DFT results

Within PET-OMAD-S (machine-learned potential), Mo₃GeSi₅ [Imm2] is found to have a bulk modulus of 196 GPa. Cu₂MgBa [P6₃/mmc] was studied in PET-MAD-S 1.6 (machine-learned potential), where its bulk modulus equals 40 GPa. ZnLaSi [P6₃/mmc] was studied in SevenNet-l3i5 (machine-learned potential), where its bulk modulus equals 71 GPa. Within PBEsol, NiPdSi₂ [P2₁/m] is found to have a bulk modulus of 179 GPa. Li₄K₂SbAs [Pmm2] was studied in PBEsol, where its bulk modulus equals 19 GPa. Within PBEsol, AgBa₅ [P4/mmm] is found to have a bulk modulus of 11 GPa. Within SevenNet-l3i5 (machine-learned potential), IrRh3P8 [P1] is found to have a bulk modulus of 166 GPa. Within SevenNet-l3i5 (machine-learned potential), Y2HfP3 [I4/mmm] is found to have a bulk modulus of 100 GPa. In₂Ag₂STeSe₂ [C2] was studied in PBEsol, where its bulk modulus equals 52 GPa. Within PBEsol, GaZnMg [P-6m2] is found to have a bulk modulus of 61 GPa. Within PET-OMAD-S (machine-learned potential), Sn₂SrRbCsS₄ [Cm] is found to have a bulk modulus of 23 GPa. Within PET-OMAD-S (machine-learned potential), InAu₂Pd [I-4m2] is found to have a bulk modulus of 147 GPa. BiNa₂Cs [P-3m1] was studied in PET-OMAD-S (machine-learned potential), where its bulk modulus equals 12 GPa. Within MACE-MPA-0 (machine-learned potential), IrRb₄O₄ [I4/m] (remark: not the ground state) is found to have a bulk modulus of 27 GPa. CaFAt [P4/nmm] was studied in rVV10, where its bulk modulus equals 28 GPa. Within r²SCAN, NiRu₃Mo₂ [P-6m2] (remark: doubtful) is found to have a bulk modulus of 271 GPa.